[transition-state theory on RPBE//r2SCAN+rVV10] Ge(111), with one H on each top Ge atom, etch step (*Ge)SiHCl2 + H2O(g) → *GeH + SiHCl2(OH)(g) (H2O breaking the last Si-Ge back bond), 1.25 nm² cell (remark: r2SCAN+rVV10 missed its lab check on barriers): log10(r/s⁻¹) for barrier crossing per vacant site from the gas at 1 Torr and 25 °C = -19.7, log10(r/s⁻¹) for barrier crossing per vacant site from the gas at 1 Torr and 250 °C = -10.4, log10(r/s⁻¹) for barrier crossing per vacant site from the gas at 1 Torr and 600 °C = -5.3
[rev-vdW-DF2] Ir(acac)(CO)2* → Ir(acac)(CO)* + CO* on Ir(211) (B precoverage 2.2 nm⁻²), 1.82 nm² cell, acac: acetylacetonate (remark: this method missed its lab check on clean surfaces' barriers; it binds differently on the clean surface): ETS(covered) − ETS(clean), both relative to the gas phase = 1.02 eV